First-principles data

chlorine-passivated silicon (110) surface, reaction Si2H6(g) + Cl* → SiH3* + SiH3Cl(g) (exchange with a surface group; the two bonds swap partners) at a surface Si atom, 1.25 nm² cell | r2SCAN+rVV10 (remark: includes the strain of a crowded layer) | length of the new Si-Si bond in the product 2.40 Å
an isolated pair of neutral Ni and Ta atoms, lowest electronic state found, spin-unrestricted | scalar-relativistic r2SCAN | expectation value of S² (0.8 Å apart) 3.78 | expectation value of S² (0.9 Å apart) 3.79 | expectation value of S² (1 Å apart) 3.82 | expectation value of S² (1.1 Å apart) 3.87 | expectation value of S² (1.2 Å apart) 3.89 | expectation value of S² (1.3 Å apart) 3.77
BP (boron monophosphide) [F4̄3m], intrinsic stacking fault (ISF) on (111), repeated every 45 Å | r2SCAN (remark: not checked against measurements) | calculated band gap without the fault 1.410 eV
amorphous SiO₂ film surface with an areal OH density of 4.1/nm², reaction nPrCOOH → C4H7O2* + H* (by O-H scission, opening one of the surface's Si-O bonds; nPrCOOH = butanoic acid), 1.45 nm² cell | r2SCAN+rVV10 (remark: this method missed its lab check on barriers; one patch of a glass that a learned potential made; the slab has a lower form) | activation barrier (from the adsorbed state) 1.16 eV | transition-state energy (relative to the separated reactants) -0.17 eV
dissociative attachment process e + HfCl₄(CO) → Cl + HfCl₃(CO)⁻ in the gas phase | PBE0-D3(BJ)//ωB97X-D3(BJ) (remark: not checked against measurements) | thermochemical threshold energy at 0 K 2.23 eV
Pd₂Si (dipalladium silicide) [P6̄2m], Siᵢ center, Si-Si dumbbell on Si's site, oriented about ⟨001⟩ | PBEsol + dilute-defect thermodynamics with r2SCAN vibrations (remark: not checked against measurements; the vibrations may not be converged with the k-points; the crystal distorts easily, so it may depend on the cell; may be far off, as the crystal is nearly unstable; may depend on the cell's size) | log10 of the equilibrium concentration per lattice site at 400 °C (stoichiometric crystal) -10.0 | log10 of the equilibrium concentration per lattice site at 400 °C (0.2 at.% excess Pd) -17.4 | log10 of the equilibrium concentration per lattice site at 400 °C (0.2 at.% excess Si) -2.5
gas-phase dissociative ionization e⁻ + SiH3(OSiMe3) → SiH3 + OSiMe3⁺ (rearranged) + 2 e⁻ | PBE0-D3(BJ)//ωB97X-D3(BJ) (remark: not checked against measurements) | thermochemical threshold energy at 0 K 11.27 eV
diamond-cubic germanium, N_Ge center, at the measured lattice, charge -1, atom: Ge with 1 N at 1.94 Å and 3 Ge at 2.44 to 2.53 Å, 1.9 Å from the defect | HSE06 ΔSCF on r2SCAN geometries (remark: such values missed their lab check; one k-point can split like atoms by about 0.3 eV) | core-level Ge 2p binding-energy shift (relative to the perfect crystal) 0.30 eV
clean (001) surface of C54-TiSi₂, reaction Mo(cht)(CO)3 → C10H7MoO3* + H* (by C-H scission; Mo(cht)(CO)3 = tricarbonyl(cycloheptatriene)molybdenum), 1.57 nm² cell | RPBE//r2SCAN+rVV10 (remark: not checked against measurements; other bonds change too; the slab has a lower form) | reaction energy (from the separated reactants to the adsorbed products) 0.51 eV
a-In–Ga–Zn–O with cation ratio In:Ga:Zn = 5:1:6, O atom (bonded to 1 In and 2 Zn; 3.80 Å from the defect) at interstitial H (charge -1; as H on metal; nearest metals Zn at 1.6 Å, In at 2.0 Å, Zn at 3.0 Å, Ga at 3.1 Å and Zn at 3.2 Å) | LAK on r2SCAN geometries (remark: such values missed their lab check; a learned potential made the glass; usually not the lowest form at this charge) | quadrupole coupling C_Q of ¹⁷O -3.08 MHz
a-In–Ga–Zn–O with cation ratio In:Ga:Zn = 1:3:6, O atom (bonded to 1 In and 3 Zn at 1.93 to 2.14 Å), defect-free, quenched sample 3 | r2SCAN (remark: such values missed their lab check; a learned potential made the glass) | quadrupole coupling C_Q of ¹⁷O -2.09 MHz | field-gradient asymmetry η 0.75
BaCd [Pm3̄m], r2SCAN structure | LAK | ballistic conductance per area (across the (001) plane) 0.437 ×10¹⁵ S/m² | ballistic conductance per area (across the (110) plane) 0.475 ×10¹⁵ S/m² | ballistic conductance per area (across the (111) plane) 0.500 ×10¹⁵ S/m²
surface reaction Al(N(CH₃)₂)I(ads) → AlI(ads) + N(CH₃)₂(ads) on aluminum-terminated Al₃Ti(110) | optB88-vdW//rev-vdW-DF2 (remark: the same calculation in rev-vdW-DF2 missed its lab check) | activation barrier from the adsorbed reactant 0.99 eV
a 6-atom Ti cluster on monolayer WSe2, unreacted with the surface | HSE06+D3(BJ)//r2SCAN+rVV10 (remark: the same calculation in r2SCAN+rVV10 missed its lab check; rests on an intact structure that is metastable against reacting with the surface; the program warned about an electronic state; the flat form isn't level) | energy of the heaped or upright form less the flat-lying form -1.05 eV
gas-phase reaction SiF4 + H2O → SiF3(OH) + HF | ωB97M(2)//PBE0-D3(BJ) (remark: not checked against measurements; the barrier from the reactants' complex may be much higher) | activation enthalpy at 298 K (one step, from separated reactants) 100.6 kJ/mol
pristine (101) face of TiO₂ in the anatase structure, ordered monolayer of the carboxylic acid C11H5F17O2 (R-COOH → RCOO* + H*, R = 1H,1H,2H,2H-perfluorodecyl, H* on a surface anion), 3.45 molecules per nm², 2 per cell | optB88-vdW on rev-vdW-DF2 geometries (remark: not checked against measurements) | reaction energy per molecule (from the uncoated surface and the gas, negative if favourable) -2.49 eV
monoclinic zirconium oxide [P2₁/c], K_Zr center | r2SCAN | unpaired electrons (charge +1) 0.0 | unpaired electrons (charge 0) 1 | unpaired electrons (charge -1) 0.0 | unpaired electrons (charge -2) 1 | unpaired electrons (charge -3) 0.0 | local moment on the K atom (charge 0, in its PAW sphere) 0.01 μB
melt-quenched amorphous InGaZnO₄ (quench rate 3 K/ps), Ga atom (bonded to 4 O at 1.80 to 1.87 Å), defect-free, quenched sample 5 | r2SCAN with semicore states (remark: such values missed their lab check; a learned potential made the glass) | quadrupole coupling C_Q of ⁷¹Ga 18.4 MHz
subsurface interstitial F under the Rh(111) surface, 1.8 F atoms/nm², most stable site 2.15 to 4.3 Å deep | rev-vdW-DF2 (remark: metastable, as a structure with a displaced host atom lies lower) | height of F above the clean surface's top atoms -3.44 Å | distance from F to the nearest Rh 1.99 Å | Bader charge of F -0.63 e
V2AlC [P63/mmc], H migration by the interstitial mechanism | PBEsol on rescaled r2SCAN geometries (remark: not checked against measurements) | migration barrier for diffusion within the (001) plane (without zero-point energy) 0.43 eV | migration barrier for diffusion within the (001) plane (with zero-point energy from r2SCAN) 0.47 eV
gas-phase reaction SiH3(OEt) → SiH4 + MeCHO | r2SCAN-D4//PBE0-D3(BJ) (remark: not checked against measurements) | reaction enthalpy at 298 K 145.4 kJ/mol
a-In–Ga–Zn–O with cation ratio In:Ga:Zn = 1:2:1, Ga atom (bonded to 4 O; 3.25 Å from the defect) at an O vacancy (charge 0; the missing O was bonded to 3 Ga; nearest metals Ga at 1.6 Å, Ga at 1.6 Å, Ga at 2.4 Å, Ga at 3.2 Å and Zn at 3.4 Å) | r2SCAN (remark: such values missed their lab check; a learned potential made the glass) | quadrupole coupling C_Q of ⁷¹Ga -19.0 MHz | field-gradient asymmetry η 0.47
polar Pca2₁ phase of HfO₂ with 6.25 cat.% Si, (001) film at -2% biaxial strain, one quasi-random Hf30Si2O64 cell | r2SCAN (remark: not checked against measurements) | lattice constant a 5.192 Å | lattice constant b 4.897 Å | lattice constant c 5.096 Å
P42/nmc tetragonal HfO₂ containing 50% zirconium on the metal sites, stress-free, one quasi-random Hf16Zr16O64 cell | LDA (remark: the same calculation in r2SCAN+rVV10 missed its lab check) | energy relative to the polar Pca21 phase 39.1 meV per formula unit